Simulation summary

formula & space group & case & theory & result \\
\hline
intermetallic La$_{5}$Ir$_{2}$ & C2/c & (001) surface plane, film thickness 10.9 Å & r²SCAN & nearest-neighbor distance averaged over all atoms 2.799 angstrom; slab thickness d between the centres of the outermost atoms 9.550 angstrom; closest atom–atom distance 2.640 angstrom \\
rubidium vanadium selenide RbVSe$_{2}$ & Fddd & - & r²SCAN & DOS near E$_{F}$ (about ±0.4 eV) 0.585 states/eV per atom; spin polarization near the Fermi level 38.54 %; maximum site-projected spin moment 1.556 Bohr magnetons \\